When CdO (Fm-3m) is measured, the mean surface energy is 0.5 J/m² (rough surface enthalpy from heat of dissolution of powder, heat of solution calorimetry).
Q: What does PBE+D3 give for a (110) slab of zinc-blende cadmium oxide (7.2 Å film) (remark: doubtful: it includes the strain energy of another functional's geometry)?
A: The surface energy σ is 0.97 J/m2.

Task: estimate the GGA-PBE result for a (010) slab of hafnium titanate (#11) (7.3 Å film).
Answer: surface energy σ 0.48 J/m2

Q: What does GGA-PBE give for a (010) slab of Ga5As3Sb2 (#8) (8.4 Å film)?
A: The surface energy σ is 0.48 J/m2.

Task: estimate the PET-OMAD-S (machine-learned potential) result for a (010) slab of M'-type yttrium tantalate (11.1 Å film).
Answer: surface energy σ 0.74 J/m2